{"formula": "Pb3S", "sg": "P4/nmm", "xc": "r²SCAN+rVV10", "density [g/cm³]": 9.51, "energy above competing phases [meV/atom]": 27, "cohesive energy [eV/atom]": 3.41, "states at Fermi level [per eV per atom]": 0.30}
{"formula": "Fr5InTe4", "sg": "C2, monoclinic", "xc": "r²SCAN+rVV10", "density [g/cm³]": 5.62, "energy above competing phases [meV/atom]": 15}
{"formula": "BiFe3O6", "sg": "Pna2_1, orthorhombic", "xc": "r²SCAN+U+rVV10", "density [g/cm³]": 6.44, "energy above competing phases [meV/atom]": 113}
{"formula": "F6SrTe", "sg": "P2_12_12_1, orthorhombic", "xc": "r2SCAN meta-GGA", "density [g/cm³]": 4.25, "energy above competing phases [meV/atom]": 11, "cohesive energy [eV/atom]": 4.16}
{"formula": "Cu4SnTe4", "sg": "P-3m1, trigonal", "xc": "r²SCAN+rVV10", "density [g/cm³]": 6.79, "energy above competing phases [meV/atom]": 64, "cohesive energy [eV/atom]": 3.41, "states at Fermi level [per eV per atom]": 0.45}
{"formula": "(BF3)(PF3)", "sg": "P212121", "xc": "r²SCAN+rVV10", "density [g/cm³]": 2.32, "energy above competing phases [meV/atom]": 20, "cohesive energy [eV/atom]": 4.66}
{"formula": "Cr3MnB8", "sg": "R-3m", "xc": "r2SCAN meta-GGA", "density [g/cm³]": 5.27, "energy above competing phases [meV/atom]": 49, "cohesive energy [eV/atom]": 5.58, "states at Fermi level [per eV per atom]": 0.27}
{"formula": "Mg2SiO4", "sg": "I-4", "measured": "Mg2SiO4 (olivine, Pnma): density 3.22 g/cm³", "xc": "r2SCAN meta-GGA", "density [g/cm³]": 2.70, "energy above competing phases [meV/atom]": 156, "cohesive energy [eV/atom]": 5.70}
{"formula": "Cs3Cu2O5", "sg": "Cmcm, orthorhombic", "xc": "r²SCAN+U", "density [g/cm³]": 3.98, "energy above competing phases [meV/atom]": 150}
{"formula": "Fe2AgGe", "sg": "P-3", "xc": "r2SCAN meta-GGA", "density [g/cm³]": 8.52, "energy above competing phases [meV/atom]": 56, "cohesive energy [eV/atom]": 4.01, "states at Fermi level [per eV per atom]": 0.46}
{"formula": "AlLi2Mn2NiO8", "sg": "C2/m, monoclinic", "xc": "r2SCAN meta-GGA", "density [g/cm³]": 4.28, "energy above competing phases [meV/atom]": 1, "cohesive energy [eV/atom]": 5.11}
{"formula": "Ba4Ir2LaLiO12", "sg": "R-3m, rhombohedral", "xc": "r2SCAN meta-GGA", "density [g/cm³]": 7.16, "energy above competing phases [meV/atom]": -34, "cohesive energy [eV/atom]": 5.40}
{"formula": "Ca4NiO5", "sg": "Pmn2_1, orthorhombic", "xc": "r²SCAN+U", "density [g/cm³]": 3.81, "energy above competing phases [meV/atom]": 48}
{"formula": "Al3S6Y", "sg": "I4_1/acd, tetragonal", "xc": "r²SCAN+rVV10", "density [g/cm³]": 3.01, "energy above competing phases [meV/atom]": 117, "cohesive energy [eV/atom]": 4.85}
{"formula": "AuCdCuO", "sg": "Pbcm, orthorhombic", "xc": "r2SCAN meta-GGA", "density [g/cm³]": 11.60, "energy above competing phases [meV/atom]": 35, "cohesive energy [eV/atom]": 3.43, "states at Fermi level [per eV per atom]": 0.16}
{"formula": "Co2GaS6Ta", "sg": "R3m, rhombohedral", "xc": "r²SCAN+rVV10", "density [g/cm³]": 5.56, "energy above competing phases [meV/atom]": 45, "cohesive energy [eV/atom]": 4.76, "states at Fermi level [per eV per atom]": 0.17}
{"formula": "Ge14Ta51", "sg": "P2, monoclinic", "case": "without spin polarization", "xc": "r2SCAN meta-GGA", "density [g/cm³]": 14.98, "cohesive energy [eV/atom]": 7.29, "states at Fermi level [per eV per atom]": 0.58}
{"formula": "Ti8Si", "sg": "R32", "xc": "r2SCAN meta-GGA", "density [g/cm³]": 4.54, "energy above competing phases [meV/atom]": 105, "cohesive energy [eV/atom]": 4.82, "states at Fermi level [per eV per atom]": 0.66}
{"formula": "BiCl5Sn", "sg": "P6_3/m, hexagonal", "xc": "r²SCAN+rVV10", "density [g/cm³]": 4.50, "energy above competing phases [meV/atom]": 258, "cohesive energy [eV/atom]": 2.76}
{"formula": "Ge4La3Rh2", "sg": "C2/m, monoclinic", "xc": "r2SCAN meta-GGA", "density [g/cm³]": 7.55, "energy above competing phases [meV/atom]": 31, "cohesive energy [eV/atom]": 5.19, "states at Fermi level [per eV per atom]": 0.45}
{"formula": "B2Fe5V12", "sg": "P4/mbm, tetragonal", "xc": "r2SCAN meta-GGA", "density [g/cm³]": 6.65, "energy above competing phases [meV/atom]": 61, "cohesive energy [eV/atom]": 5.05, "states at Fermi level [per eV per atom]": 0.61}
{"formula": "TeTm", "sg": "P6_3/mmc, hexagonal", "xc": "r2SCAN meta-GGA", "density [g/cm³]": 8.77, "energy above competing phases [meV/atom]": 10, "states at Fermi level [per eV per atom]": 0.49}
{"formula": "Al2CoSe4", "sg": "P2_1/c, monoclinic", "xc": "r²SCAN+rVV10", "density [g/cm³]": 4.51, "energy above competing phases [meV/atom]": 10, "cohesive energy [eV/atom]": 4.11}
{"formula": "HfMgSe3", "sg": "R-3, rhombohedral", "xc": "r²SCAN+rVV10", "density [g/cm³]": 6.17, "energy above competing phases [meV/atom]": 56, "cohesive energy [eV/atom]": 4.78}